Computed values

orthorhombic OsB₂ | LDA | TD-DFT optical penetration depth δp at λ = 30.4 nm 24.4 nm | TD-DFT optical penetration depth δp at λ = 58.4 nm 5.2 nm | reflectivity at 30.4 nm (TDDFT) 1.61 % | reflectivity at 58.4 nm (TDDFT) 36.5 %